First-principles data

VRh3 [Pm-3m], -0.75% uniaxial strain along [111] / MACE-MPA-0 (machine-learned potential) / energy relative to the unstrained structure: 1.071 meV atom⁻¹ / uniaxial normal stress (compression negative): -3.290 GPa
fluorite-type NiSi₂, +1.5% biaxial strain in the (110) plane / DFT (LDA) / minimum optical phonon frequency ω_min at the Γ point (imaginary modes negative): 296.0 1/cm
LaRh₃Al₂ [No. 191] / PET-OMat-S (machine-learned potential) / E_f: -0.9 eV/atom
Cs₂K₂Mg₄Bi₃Sb [No. 107] / DFT (LDA) / cell volume per atom: 34 Å^3/atom